DFT results

1. Ag1 Bi1 F6 Rb2 (space group #14): r²SCAN shifted to the HSE06 gap direct absorption onset at α = 1 μm⁻¹ 5.10 eV, calculated absorption onset energy minus bandgap 0.68 eV, direct absorption onset at α = 10 μm⁻¹ 5.15 eV, α at 589 nm (direct transitions only) 0.00 per μm, photovoltaic efficiency limit of a 0.5 μm film from direct optical transitions 0.0 %
2. lithium chlorite (space group #138): r²SCAN+rVV10 shifted to the HSE06 gap direct absorption onset at α = 1 μm⁻¹ 5.31 eV, calculated absorption onset energy minus bandgap 0.92 eV, direct absorption onset at α = 10 μm⁻¹ 7.32 eV, α at 589 nm (direct transitions only) 0.00 per μm, photovoltaic efficiency limit of a 0.5 μm film from direct optical transitions 0.0 %
3. Nd1 O2 Pr1 S1 (space group #156): r²SCAN shifted to the HSE06 gap (remark: 4f levels left out) direct absorption onset at α = 1 μm⁻¹ 4.75 eV, calculated absorption onset energy minus bandgap 0.82 eV, direct absorption onset at α = 10 μm⁻¹ 5.07 eV, α at 589 nm (direct transitions only) 0.00 per μm, photovoltaic efficiency limit of a 0.5 μm film from direct optical transitions 0.0 %
4. Cs1 H8 N3 (space group #20): r²SCAN+rVV10 shifted to the HSE06 gap direct absorption onset at α = 1 μm⁻¹ 3.65 eV, calculated absorption onset energy minus bandgap 0.04 eV, direct absorption onset at α = 10 μm⁻¹ 6.06 eV, α at 589 nm (direct transitions only) 0.00 per μm, photovoltaic efficiency limit of a 0.5 μm film from direct optical transitions 0.7 %